Computed values

Task: estimate the Boltzmann equation in r2SCAN+U result for pyrochlore Lu2V2O7 (space group Fd-3m).
Answer: average frequency-normalised phonon broadening at 300 K from r2SCAN+U Boltzmann transport calculations 12.9 %

Task: estimate the Boltzmann equation in r2SCAN+U result for MgNiP<sub>2</sub>O<sub>7</sub> (space group C2).
Answer: average frequency-normalised phonon broadening at 300 K from r2SCAN+U Boltzmann transport calculations 10.37 %